At the r2SCAN-D4//ωB97X-D3(BJ) level, the gas-phase ion-pair formation e⁻ + F2 → F⁺ + F⁻ + e⁻ (parent molecule: fluorine) (remark: not checked against measurements) shows a thermochemical threshold energy at 0 K of 15.83 eV.
At the ωB97M-V//ωB97X-D3(BJ) level, the polar dissociation of an isolated AsH<sub>2</sub>(SH) molecule to AsH<sub>2</sub>⁺ and SH⁻ by electron impact (remark: not checked against measurements) shows a thermochemical threshold energy at 0 K of 9.58 eV.
At the CCSD(T)//ωB97X-D3(BJ) level, the gas-phase EI fragmentation pathway TiF(OH)<sub>3</sub> + e⁻ → Ti(OH)<sub>3</sub> + F⁺ + 2e⁻ (remark: not checked against measurements) shows a thermochemical threshold energy at 0 K of 23.17 eV.
At the PBE0-D3(BJ)//ωB97X-D3(BJ) level, the gas-phase dissociative electron attachment e⁻ + SiMe3(OH) → SiMe3 + OH⁻ (remark: not checked against measurements) shows a thermochemical threshold energy at 0 K of 3.77 eV.
According to PBE0-D3(BJ)//ωB97X-D3(BJ), the gas-phase EI fragmentation pathway SbOF<sub>2</sub> + e⁻ → SbOF + F⁺ + 2e⁻ (remark: not checked against measurements) has a thermochemical threshold energy at 0 K of 20.48 eV.
At the r2SCAN-D4//ωB97X-D3(BJ) level, the gas-phase dissociative electron attachment e⁻ + SiH2(NHtBu) → SiH2 + NHtBu⁻ (remark: not checked against measurements) shows a thermochemical threshold energy at 0 K of 2.74 eV.
According to r2SCAN-D4//ωB97X-D3(BJ), the gas-phase dissociative ionization e⁻ + MgCl(OSiMe3) → MgCl⁺ + OSiMe3 + 2 e⁻ (remark: not checked against measurements) has a thermochemical threshold energy at 0 K of 12.47 eV.
At the PBE0-D3(BJ)//ωB97X-D3(BJ) level, the gas-phase ion-pair formation e⁻ + GeCl2(OtBu) → GeCl2⁻ + OtBu⁺ (rearranged) + e⁻ (remark: not checked against measurements) shows a thermochemical threshold energy at 0 K of 6.16 eV.
According to ωB97M-V//ωB97X-D3(BJ), the gas-phase dissociative ionization e⁻ + SiCl3(NEtMe) → SiCl2(NEtMe) + Cl⁺ + 2 e⁻ (remark: not checked against measurements) has a thermochemical threshold energy at 0 K of 17.80 eV.
At the PBE0-D3(BJ)//ωB97X-D3(BJ) level, the gas-phase dissociative ionization e⁻ + InH(OMe) → InH + OCH3⁺ (rearranged) + 2 e⁻ (remark: not checked against measurements) shows a thermochemical threshold energy at 0 K of 9.10 eV.
At the PBE0-D3(BJ)//ωB97X-D3(BJ) level, the gas-phase ion-pair formation e⁻ + BMe(OtBu) → BMe⁺ + OtBu⁻ + e⁻ (remark: not checked against measurements) shows a thermochemical threshold energy at 0 K of 11.76 eV.
At the CCSD(T)//ωB97X-D3(BJ) level, the gas-phase electron–AlCl2(NH2) collision process yielding the AlCl(NH2)⁺ fragment ion, a neutral Cl atom and 2 free electrons (remark: not checked against measurements) shows a thermochemical threshold energy at 0 K of 12.40 eV.
According to PBE0-D3(BJ)//ωB97X-D3(BJ), the gas-phase ion-pair formation e⁻ + TiCpF2 → TiF2⁺ + Cp⁻ + e⁻ (remark: not checked against measurements) has a thermochemical threshold energy at 0 K of 10.25 eV.
At the ωB97M-V//ωB97X-D3(BJ) level, the gas-phase ion-pair formation e⁻ + GeCl4(PMe3) → GeCl4⁻ + PMe3⁺ + e⁻ (remark: not checked against measurements) shows a thermochemical threshold energy at 0 K of 6.22 eV.
According to B2GP-PLYP-D3(BJ)//ωB97X-D3(BJ), the gas-phase EI fragmentation pathway WO(NH<sub>2</sub>) + e⁻ → W(NH<sub>2</sub>) + O⁺ + 2e⁻ (remark: not checked against measurements; a ground state's spin is unsure) has a thermochemical threshold energy at 0 K of 21.19 eV.
At the r2SCAN-D4//ωB97X-D3(BJ) level, the gas-phase ion-pair formation e⁻ + CuCp(CNMe) → Cu(CNMe)⁺ + Cp⁻ + e⁻ (CNMe: methyl isocyanide) (remark: not checked against measurements) shows a thermochemical threshold energy at 0 K of 7.92 eV.